DFT results

noncrystalline SiO2 surface with 4.1 OH per 100 Å², etch step (*O)SiF3 + CF4(g) → *OCF3 + SiF4(g) (CF4 breaking the last Si-O back bond; once the site has reacted with 2 HF), initial d(Si-F) = 1.56, 1.57, 1.57 Å and d(Si-O) = 1.60 Å at the reacting Si, 1.60 Å bond broken, cell area 1.45 nm² by HSE06-D3(BJ)//r²SCAN+rVV10 with a ωB97M-V cluster correction (remark: not checked against measurements; a better way to the gas may need less; one patch of a glass that a learned potential made; one site of one small amorphous model; the surface is metastable, as it has a lower form) => desorption energy of the gas-phase product 0.27 eV